Simulation summary

We ran r²SCAN+D3(BJ) on Sc2AsPSe8 (C2) and found that its volume is 25.3 Å³ per atom.